DFT results

r2SCAN predicts that NdNiP [P63/mmc] has an interband ε2 (3 eV) of 7.2 and an interband ε2 (5 eV) of 8.5. r²SCAN+rVV10 predicts that AgTe2Se [I4/mmm] has an interband ε2 (3 eV) of 2.0 and an interband ε2 (5 eV) of 4.6. r2SCAN gives Zn$_2$RhCa$_2$ [Immm, #71] an interband ε2 (3 eV) of 7.1 and an interband ε2 (5 eV) of 3.4. r²SCAN+rVV10 predicts that BaCuTe2Se4 [I-42m] has an interband ε2 (3 eV) of 6.1 and an interband ε2 (5 eV) of 6.7. r2SCAN gives Ga$_2$Rh$_4$FeCr [P4/mmm, #123] an interband ε2 (0.5 eV) of 47, an interband ε2 (0.75 eV) of 32, an interband ε2 (1 eV) of 28, an interband ε2 (1.25 eV) of 29, an interband ε2 (1.5 eV) of 30 and an interband ε2 (2 eV) of 26. r2SCAN predicts that In$_3$Mg$_2$Sr [P6$_3$/mmc, #194] has an interband ε2 (0.5 eV) of 101, an interband ε2 (0.75 eV) of 85, an interband ε2 (1 eV) of 77, an interband ε2 (1.25 eV) of 48, an interband ε2 (1.5 eV) of 36 and an interband ε2 (2 eV) of 18. r2SCAN gives Ga$_2$Zn$_5$Ag$_4$ [C2/m, #12] an interband ε2 (0.5 eV) of 108, an interband ε2 (0.75 eV) of 74, an interband ε2 (1 eV) of 60, an interband ε2 (1.25 eV) of 45, an interband ε2 (1.5 eV) of 40 and an interband ε2 (2 eV) of 23. r2SCAN predicts that SnCuZr [P6$_3$/mmc, #194] has an interband ε2 (0.5 eV) of 21, an interband ε2 (0.75 eV) of 29, an interband ε2 (1 eV) of 31, an interband ε2 (1.25 eV) of 27, an interband ε2 (1.5 eV) of 23 and an interband ε2 (2 eV) of 17. r2SCAN gives In$_2$PdTi [P4/mmm, #123] an interband ε2 (0.5 eV) of 43, an interband ε2 (0.75 eV) of 42, an interband ε2 (1 eV) of 33, an interband ε2 (1.25 eV) of 29, an interband ε2 (1.5 eV) of 22 and an interband ε2 (2 eV) of 14. r2SCAN gives Au$_5$AgMg$_2$ [Pbam, #55] an interband ε2 (0.5 eV) of 79, an interband ε2 (0.75 eV) of 29, an interband ε2 (1 eV) of 16, an interband ε2 (1.25 eV) of 7.7, an interband ε2 (1.5 eV) of 5.1 and an interband ε2 (2 eV) of 6.6. r2SCAN gives RhNiMg$_2$Ge$_2$ [Ibam, #72] an interband ε2 (3 eV) of 8.6 and an interband ε2 (5 eV) of 7.9. r2SCAN predicts that ZnPd$_2$Mg$_7$ [P3m1, #156] has an interband ε2 (3 eV) of 5.7 and an interband ε2 (5 eV) of 2.0. r2SCAN predicts that Ca2Pd17 [R-3m] has an interband ε2 (3 eV) of 11 and an interband ε2 (5 eV) of 4.9. r2SCAN predicts that Ti3MnIr2 [P4/mmm] has an interband ε2 (0.5 eV) of 41, an interband ε2 (0.75 eV) of 24, an interband ε2 (1 eV) of 19, an interband ε2 (1.25 eV) of 23, an interband ε2 (1.5 eV) of 28 and an interband ε2 (2 eV) of 33. r2SCAN predicts that TlZr$_2$C MAX phase has an interband ε2 (0.5 eV) of 20, an interband ε2 (0.75 eV) of 21, an interband ε2 (1 eV) of 32, an interband ε2 (1.25 eV) of 25, an interband ε2 (1.5 eV) of 19 and an interband ε2 (2 eV) of 20. r2SCAN predicts that Mg2Pd3Sn3 [P63/mcm] has an interband ε2 (3 eV) of 9.7 and an interband ε2 (5 eV) of 5.6.